{"compound": "substitutional N at the O site in low-density amorphous InGaZnO4 (ρ = 5.53 g/cm³)", "system": "oxygen site, original nearest neighbors: Ga 1.85 Å, Zn 1.87 Å, Zn 1.97 Å", "method": "DFT (r2SCAN)", "remark": "a learned potential made the glass; not checked against measurements, and a related check on crystals missed; a single hole may be bound too weakly; one site in one model; in a larger cell the conduction band may take its electrons", "correlation energy U [eV]": 1.18}
{"compound": "monoclinic hafnia", "system": "substitutional magnesium impurity at the hafnium site, charge 0, atom: Hf with 6 O at 2.04 to 2.20 Å, 3.7 Å from the defect", "method": "r2SCAN ΔSCF", "remark": "such values missed their lab check, which had only other elements; the frozen core may make Hf's shifts 10 to 20% too large", "Hf 4f XPS chemical shift relative to the defect-free host [eV]": 0.09, "initial-state contribution to the Hf 4f core-level shift relative to the perfect crystal [eV]": 0.08, "final-state contribution to the Hf 4f core-level shift relative to the perfect crystal [eV]": 0.01}
{"compound": "diamond-cubic germanium", "space_group": "Fd-3m", "system": "hydrogen interstitial, global-minimum configuration found for each charge state", "method": "hybrid DFT (HSE06)", "lowest principal elastic dipole moment at charge -1 and EF = Ev (positive sign: defect expands the lattice) [eV]": 1.9, "median eigenvalue of Pij for q = -1 and EF = Ev (positive = lattice expansion) [eV]": 1.9, "largest principal elastic dipole component, q = -1, Fermi level referenced to and set at the VBM (positive sign for lattice dilation) [eV]": 2.2}
{"compound": "gaseous AlMe2(iBu)", "system": "name: isobutyldimethylaluminium", "method": "ωB97M-V without VV10//ωB97X-D3(BJ)", "molecular dipole moment [D]": 0.18}
{"compound": "dehydrated amorphous SiO2 surface exposing strained silicon atoms and bearing 1.4 free OH groups per square nanometer", "system": "Ga atom (in C4H10Ga; bonded to 2 C, and to O of the surface) of reacted GaEt3 (split into C4H10Ga (on O) and C2H5 (on Si)), surface coverage 0.69 nm⁻²", "method": "PBEsol ΔSCF on r2SCAN+rVV10 geometries", "remark": "its lab check passed, but had no case like this; one small patch, and a learned potential made the glass; the surface is metastable, as it has a lower form; its calibration, in a metal, may not carry over; other products may be lower", "Ga 2p3/2 core-level binding energy (CLBE, from the surface's pre-adsorption vacuum level, aligned to one measured peak) [eV]": 1123.11}
{"compound": "reaction Rh(CH2CHCH2)(CO)2(g) + 5/2 HCHO(g) → Rh(s) + CH3CHCH2(g) + 9/2 CO(g) + 2 H2(g)", "method": "RPBE//rev-vdW-DF2", "remark": "this method missed its lab check, putting depositions too far uphill", "ΔEel for the reaction [eV]": 1.63, "free energy change of the reaction at 200 °C, 1 bar of each gas [eV]": -1.35, "free energy change of the reaction at 300 °C, 1 bar of each gas [eV]": -1.88, "free energy change of the reaction at 400 °C, 1 bar of each gas [eV]": -2.41}
{"compound": "hydrogen-terminated silicon (110) with one Si-H bond per top-layer atom", "system": "etch step (*Si)(*SiH)2SiF + HCl(g) → (*SiH)2SiClF + *SiH (HCl breaking the Si-Si back bond), 1.25 nm² slab model", "method": "transition-state theory on RPBE//r2SCAN+rVV10", "remark": "r2SCAN+rVV10 missed its lab check on barriers", "log10 of the elementary-step rate per free surface site in s⁻¹ from the gas at p = 1 Torr and T = 25 °C": -36.1, "log10 of the elementary-step rate per free surface site in s⁻¹ from the gas at p = 1 Torr and T = 250 °C": -19.3, "log10 of the elementary-step rate per free surface site in s⁻¹ from the gas at p = 1 Torr and T = 600 °C": -10.3}
{"compound": "iridium (Ir)", "space_group": "Fm-3m", "system": "carbon interstitial, energetically preferred site, C with 6 neighboring Ir", "method": "DFT (r2SCAN)", "C vibrational energy ħω (lowest of three modes, frozen host lattice) [meV]": 74, "second-lowest of the three local vibrational mode energies of C (host atoms fixed) [meV]": 74, "vibrational quantum hν of C in a rigid host (stiffest of three modes) [meV]": 74}
{"compound": "zinc oxide (ZnO)", "space_group": "P63mc", "system": "lithium on a zinc site at an I1-type (0001) stacking fault, q = -1", "method": "DFT (r2SCAN)", "net atomic charge of Li from Bader analysis, site nearest the fault plane [e]": 0.90, "shortest interatomic distance from Li at the site adjacent to the fault plane (closest site) [Å]": 1.975, "QTAIM charge of Li at a site remote from the fault [e]": 0.89, "Li nearest-neighbour distance far from the fault plane [Å]": 1.974}
{"compound": "cleavage of the B–O bond by HF in water for the B(OH)2-OB(OH)2 cluster model of B2O3", "system": "3 added explicit waters, c(etchant) = 1 mol/L, associative path instead of the lowest path located", "method": "ωB97M-V/SMD//B3LYP-D4", "remark": "this method missed its lab check", "ΔG‡ at 25 °C (maximum rise in G from the reactants or any prior minimum) [kJ/mol]": 56.3}
{"compound": "vacant O site near the interface of amorphous Al2O3 on bixbyite-phase In2O3(001)", "system": "distance to interface 1: 7.3 Å, bixbyite In2O3 side", "method": "DFT (r2SCAN)", "remark": "one site in one model; one charge is only metastable; the same calculation in HSE06 missed its lab check", "EV-referenced ε(+2/+1) of bixbyite In2O3 [eV]": 1.89, "EV-referenced ε(+1/0) of bixbyite In2O3 [eV]": 1.94}
{"compound": "solid Co(C15H27Si)(C6H10) (C15H27Si has SMILES Cc1c(C)c([Si](C)(C)C(C)(C)C)[c-](C)c1C, C6H10 has SMILES C=C(C)C(=C)C)", "system": "molecular solid in P-1, primitive cell of 2 formula units, assumed to pack like the corresponding rhodium compound", "method": "rev-vdW-DF2", "dens. [g/cm3]": 1.219}
{"compound": "dissociation of adsorbed CHOH into COH* and H* on Al-terminated Al3Ti(110)", "method": "optB88-vdW//rev-vdW-DF2", "remark": "the same calculation in rev-vdW-DF2 missed its lab check", "activation energy from the adsorbed reactant [eV]": 0.55}
{"compound": "the aqueous cleavage of the Si-Si bond of SiH2(OH)-Si(GeH3)3 (a cluster model of SiGe) by OH⁻", "system": "3 further explicit waters, etchant at 1 mol/L, associative path", "method": "ωB97M-V/C-PCM//B3LYP-D4", "remark": "this method missed its lab check; in ωB97M-V/SMD it lies below a neighboring minimum, so is no barrier from that side", "ΔG‡ of TS2 (Si–Si scission, 25 °C) measured from the separated reactants [kJ/mol]": -5.5}
{"compound": "F adatom defect in free-standing monolayer WS2 (2H phase)", "method": "r2SCAN+rVV10", "remark": "not checked against measurements", "formation energy for charge state q = 0, with F2 gas as the source [eV]": -0.46}
{"compound": "unimolecular decomposition of MoO2ClBr(g) to MoO2Cl(g) and Br(g)", "method": "PBE0-D3(BJ)//ωB97X-D3(BJ)", "remark": "not checked against measurements", "BDE at 0 K [eV]": 3.61}
{"compound": "TiO2 in its rutile form", "system": "I-4 phase, (001) film under 25% of the coherent epitaxial strain for WO2", "method": "r2SCAN+rVV10", "remark": "not checked against measurements; its symmetry isn't settled", "O character of the VBM": 0.95, "Ti character of the VBM": 0.05, "fractional contribution of titanium to the conduction band edge": 0.96}
{"compound": "clean TiN (100) facet", "system": "reaction Ru(chd)(CO)3 → C9H7O3Ru* + H* (by C-H scission, on the surface's metal atoms; Ru(chd)(CO)3 = tricarbonyl(1,3-cyclohexadiene)ruthenium) at a full inhibitor layer of butanal (bound by butanal → C4H7O* + ½ H2; 5.6 per nm²), less one molecule per cell,, slab cell with a surface area of 1.78 nm²", "method": "rev-vdW-DF2//r2SCAN+rVV10", "remark": "not checked against measurements; a product has no bond to the surface, and might desorb", "reaction energy with the products still adsorbed, referenced to the separated reactants [eV]": 1.69}
{"compound": "gas-phase reaction Ni(PMe3)3 → Ni(PMe3)2 + PMe3", "method": "ωB97M(2)//PBE0-D3(BJ)", "remark": "this method missed its lab check", "bond dissociation energy at 298 K (as an enthalpy) [kJ/mol]": 167.6}
{"compound": "the gas-phase dissociative ionization e⁻ + S(OH)(OiPr) → S(OH) + OiPr⁺ (rearranged) + 2 e⁻", "method": "r2SCAN-D4//ωB97X-D3(BJ)", "remark": "not checked against measurements", "thermochemical threshold at 0 K [eV]": 8.31}
{"compound": "gas-phase dissociative ionization e⁻ + GaMe2(NMe3) → GaMe2 + NMe3⁺ + 2 e⁻", "method": "r2SCAN-D4//ωB97X-D3(BJ)", "remark": "not checked against measurements", "thermochemical threshold at 0 K [eV]": 8.24}
{"compound": "fourth transition state in the aqueous oxidation of the In-As bond of In(OH)2(H2O)-AsH2 (a cluster model of InAs) by H2O2 with H3O⁺", "system": "3 further explicit waters, etchant at 1 mol/L, its parts already together, multistep oxidation; at this point: In-As breaks", "method": "ωB97M-V/SMD//B3LYP-D4", "remark": "the vibrations don't confirm a saddle", "Wiberg bond index (WBI) for the In-As bond to the departing group": 0.07, "q_IAO(central In) [e]": 1.62, "IAO atomic charge on the departing As atom [e]": 0.59}
{"compound": "anatase TiO2:Sc,F (1 Sc replacing Ti, 1 F replacing O, 16-formula-unit cell)", "system": "Pmm2 symmetry, lowest in energy of the configurations tested, relaxed at zero stress, axes as in ideal anatase (a ≤ b)", "method": "DFT (LDA)", "remark": "the same calculation in PBEsol on the r2SCAN+rVV10 structure missed its lab check", "ε∞,aa": 6.41, "high-frequency dielectric constant along b": 6.66, "high-frequency dielectric constant along c": 6.02}
{"compound": "c-indium(III) oxide", "system": "substitutional carbon impurity at the oxygen site, q = +2", "method": "DFT (r2SCAN)", "QTAIM charge of a single O atom 1.7 Å away from the defect centre [e]": -1.27, "QTAIM charge of a single In atom 1.9 Å away from the defect centre [e]": 1.75, "QTAIM charge of a single In atom 2.2 Å away from the defect centre [e]": 1.38, "QTAIM charge of a single O atom 2.4 Å away from the defect centre [e]": -1.28, "QTAIM charge of a single O atom 2.6 Å away from the defect centre [e]": -1.27, "QTAIM charge of a single In atom 2.6 Å away from the defect centre [e]": 1.81}